{"formula": "gas-phase reaction HfCp2Cl2 + SiH(NH2)3 → HfHCp2Cl + SiCl(NH2)3", "case": "second reactant: a molecular model of a hydride on nitride; surface modeled: silicon nitride", "xc": "transition-state theory with Eckart tunneling on PW6B95-D3(BJ)//ωB97X-D3(BJ)", "remark": "not checked against measurements", "log10 of the rate constant in cm³ molecule⁻¹ s⁻¹ (100 °C, high-pressure limit)": -27.0, "log10 of the rate constant in cm³ molecule⁻¹ s⁻¹ (200 °C, high-pressure limit)": -24.8, "log10 of the rate constant in cm³ molecule⁻¹ s⁻¹ (300 °C, high-pressure limit)": -23.3, "log10 of the rate constant in cm³ molecule⁻¹ s⁻¹ (400 °C, high-pressure limit)": -22.2}
{"formula": "gas-phase ligand-exchange pathway from Co(tmeda)Cl2 + Si2H6 to CoH(tmeda)Cl + SiH3SiH2Cl", "case": "tmeda: tetramethylethylenediamine", "xc": "transition-state theory with Eckart tunneling on ωB97M-V//ωB97X-D3(BJ)", "remark": "not checked against measurements", "log10 of the rate constant in cm³ molecule⁻¹ s⁻¹ (100 °C, high-pressure limit)": -29.0, "log10 of the rate constant in cm³ molecule⁻¹ s⁻¹ (200 °C, high-pressure limit)": -26.1, "log10 of the rate constant in cm³ molecule⁻¹ s⁻¹ (300 °C, high-pressure limit)": -24.1, "log10 of the rate constant in cm³ molecule⁻¹ s⁻¹ (400 °C, high-pressure limit)": -22.8}
{"formula": "gas-phase reaction HfCpCl3 + cyclo[NHSiH2NHSiH2] → Hf(NHSiH2NHSiH2(cyclo[CHCHCHCHCH]))Cl3", "case": "second reactant: a molecular model of a silazane ring of two Si; surface modeled: silicon nitride", "xc": "transition-state theory with Eckart tunneling on PW6B95-D3(BJ)//ωB97X-D3(BJ)", "remark": "not checked against measurements; another of the model's groups binds in the highest saddle, which may lie too low; a structure keeps a stray imaginary mode", "log10 of the rate constant in cm³ molecule⁻¹ s⁻¹ (100 °C, high-pressure limit)": -27.3, "log10 of the rate constant in cm³ molecule⁻¹ s⁻¹ (200 °C, high-pressure limit)": -25.0, "log10 of the rate constant in cm³ molecule⁻¹ s⁻¹ (300 °C, high-pressure limit)": -23.5, "log10 of the rate constant in cm³ molecule⁻¹ s⁻¹ (400 °C, high-pressure limit)": -22.5}
{"formula": "gas-phase reaction MoO2Cl2 + C6H5OH → MoO(OC6H5)(OH)Cl2", "case": "second reactant: a molecular model of a phenolic hydroxyl; surface modeled: an oxidised carbon mask, or a resist", "xc": "transition-state theory with Eckart tunneling on PBE0-D3(BJ)//ωB97X-D3(BJ)", "remark": "not checked against measurements", "log10 of the rate constant in cm³ molecule⁻¹ s⁻¹ (100 °C, high-pressure limit)": -24.0, "log10 of the rate constant in cm³ molecule⁻¹ s⁻¹ (200 °C, high-pressure limit)": -22.3, "log10 of the rate constant in cm³ molecule⁻¹ s⁻¹ (300 °C, high-pressure limit)": -21.2, "log10 of the rate constant in cm³ molecule⁻¹ s⁻¹ (400 °C, high-pressure limit)": -20.4}